Computed values

An In atom (with a share of the trapped electrons; neighbours O at 2.17, 2.25, 2.26, 2.26 and 2.63 Å; nearest metal Ga at 2.62 Å; 1.76 Å from the defect) at an O vacancy (charge 0; the missing O was bonded to 2 In and 1 Ga; nearest metals Ga at 1.5 Å, In at 1.8 Å, In at 2.4 Å, Zn at 3.2 Å and Zn at 3.2 Å) in a-InGaZnO4 model prepared by cooling at 3 K/ps was studied in r2SCAN meta-GGA (remark: such values missed their lab check, which had only other elements; a learned potential made the glass), where its nuclear quadrupole interaction constant C_Q(¹¹⁵In) equals 220 MHz and its quadrupolar asymmetry parameter η_Q equals 0.61. An In atom (with a share of the trapped electrons; neighbours O at 2.07, 2.11 and 2.16 Å; nearest metal In at 2.69 Å; 4.13 Å from the defect) at interstitial H (charge -1; as a hydroxyl; nearest metals In at 2.4 Å, In at 2.4 Å, In at 2.5 Å, In at 2.9 Å and Ga at 3.0 Å) in amorphous indium gallium zinc oxide with an atomic ratio of In:Ga:Zn = 4:1:1 was studied in LAK on r2SCAN geometries (remark: such values missed their lab check, which had only other elements; a learned potential made the glass; metals trap two of the electrons, and in HSE06 such forms are almost never as stable as charge +1; includes a lasting rearrangement of the glass), where its nuclear quadrupole interaction constant C_Q(¹¹⁵In) equals -297 MHz and its quadrupolar asymmetry parameter η_Q equals 0.51.